Calculated properties

Co on the Ni site (Co$_{Ni}$) in NiSi (nickel silicide) [Pmmn] (1 of 16 replaced) was studied in DFT-PBEsol, where its energy of substitution equals -0.26 eV.
The (11-20) surface of AuInSb [P3m1] (6.1 Å film) was studied in DFT (LDA) (remark: doubtful: it includes the strain energy of another functional's geometry), where its surface energy per unit area equals 0.80 J/m2.